{"formula": "Al2 Cd1 H4 P4", "sg": "I-4", "xc": "HSEsol", "calculated smallest direct band-gap energy E_g,dir [eV]": 3.42, "theoretical density [g/cm^3]": 2.54, "decomposition energy ΔE_d (compound minus competing phases) [meV atom⁻¹]": 13}
{"formula": "Al1 As4 Ga3", "sg": "I-42m", "xc": "HSE06", "calculated smallest direct band-gap energy E_g,dir [eV]": 1.70, "calculated band gap with SOC [eV]": 1.59, "measured": "Ga0.75Al0.25As (alloy, F-43m): band gap 1.81 eV (film, 300 K, direct, reflectivity)"}
{"formula": "Mg4 Mn1 Te5", "sg": "I-4", "xc": "HSE06", "calculated smallest direct band-gap energy E_g,dir [eV]": 3.02}
{"formula": "Ba2 O4 Si1", "sg": "P6_3", "xc": "HSE06", "calculated smallest direct band-gap energy E_g,dir [eV]": 5.99}
{"formula": "B3 Lu1 O9 Sr3", "sg": "P6_3mc", "xc": "HSE06", "calculated smallest direct band-gap energy E_g,dir [eV]": 5.44, "theoretical density [g/cm^3]": 5.01, "decomposition energy ΔE_d (compound minus competing phases) [meV atom⁻¹]": 26}
{"formula": "Ba2 Hf1 O5 Pd1", "sg": "P4/mmm", "xc": "HSE06", "calculated smallest direct band-gap energy E_g,dir [eV]": 3.38, "calculated band gap with SOC [eV]": 3.32, "theoretical density [g/cm^3]": 7.73, "decomposition energy ΔE_d (compound minus competing phases) [meV atom⁻¹]": 15}
{"formula": "Cd1 Ge1 In2 N4", "sg": "I-42m", "xc": "HSE06", "calculated smallest direct band-gap energy E_g,dir [eV]": 1.19, "calculated band gap with SOC [eV]": 1.19}
{"formula": "Cu1 Er1 O6 Y2", "sg": "P1", "xc": "HSE06", "remark": "4f levels left out", "calculated smallest direct band-gap energy E_g,dir [eV]": 2.50}